Calculated properties

With MACE-MPA-0 (machine-learned potential), we obtain for neutral boron at an interstitial site in CrSn₄Se₈ (No. 166) (26-atom cell, from the pure elements) a defect formation energy of 0.78 eV.

With HSE06 hybrid DFT, we obtain for a neutral He interstitial in MgIn4Ga4 (I4/mmm) (27-atom cell, from the pure elements) (remark: doubtful: it includes the strain energy of another functional's geometry) a defect formation energy of 2.52 eV.

Calculations on neutral carbon at an interstitial site in Mg₈ScPt₆ (No. 148) (30-atom cell, from the pure elements) with r2SCAN meta-GGA yield a defect formation energy of 2.49 eV.

With MACE-MPA-0 (machine-learned potential), we obtain for a neutral Rh vacancy in CaMg2Rh (Cmcm) (32-atom cell, from the pure elements) a defect formation energy of 1.50 eV.

Calculations on a neutral In vacancy in CaAg5In (I-4m2) (28-atom cell, from the pure elements) with DFT (PBEsol) yield a defect formation energy of 1.63 eV.

With HSE06 hybrid DFT, we obtain for a neutral yttrium self-interstitial in YCuP (No. 194) (24-atom cell, from the pure elements) (remark: doubtful: it includes the strain energy of another functional's geometry) a defect formation energy of 4.91 eV.

Calculations on a neutral Pt-on-Nb antisite in Nb2PtPd9 (P4/mmm) (24-atom cell, from the pure elements) with HSE06 hybrid DFT (remark: doubtful: it includes the strain energy of another functional's geometry) yield a defect formation energy of 1.71 eV.

Calculations on a neutral As vacancy (site 2 of 4) in Ga4AlAs4Sb (R3m) (30-atom cell, from the pure elements) with SOGGA (remark: doubtful: it includes the strain energy of another functional's geometry) yield a defect formation energy of 3.79 eV.

Calculations on a neutral palladium monovacancy (5-fold site) in La₂Pd₃InSn₄ (No. 115) (30-atom cell, from the pure elements) with PET-MAD-S 1.6 (machine-learned potential) yield a defect formation energy of 1.05 eV.

With vdW-DF-cx, we obtain for a neutral zinc monovacancy in Li₂MgZnN₂ (No. 160) (24-atom cell, from the pure elements) (remark: doubtful: it includes the strain energy of another functional's geometry) a defect formation energy of 2.85 eV.

Calculations on a neutral palladium-on-gold antisite in PdAuO₂ (No. 194) (32-atom cell, from the pure elements) with r2SCAN meta-GGA yield a defect formation energy of -0.32 eV.

With HSE06 hybrid DFT, we obtain for a neutral lithium-on-silicon antisite in LiScNiSi (No. 216) (32-atom cell, from the pure elements) (remark: doubtful: it includes the strain energy of another functional's geometry) a defect formation energy of 3.61 eV.

With r²SCAN+SOC, we obtain for a neutral platinum monovacancy (site 2 of 4) in Sc₂Pt₉Zn (No. 123) (24-atom cell, from the pure elements) a defect formation energy of 1.72 eV.

Calculations on a neutral germanium-on-rhodium antisite (site 1 of 3) in La₂Rh₄Ge₃Si (No. 115) (40-atom cell, from the pure elements) with r2SCAN meta-GGA yield a defect formation energy of 1.68 eV.

With r2SCAN meta-GGA, we obtain for a neutral cadmium monovacancy in Ti₂CdC MAX phase (32-atom cell, from the pure elements) a defect formation energy of 1.89 eV.

With HSE06 hybrid DFT, we obtain for a neutral lead monovacancy (site 1 of 2) in PbSnSe₂ (No. 2) (24-atom cell, from the pure elements) (remark: doubtful: it includes the strain energy of another functional's geometry) a defect formation energy of 0.98 eV.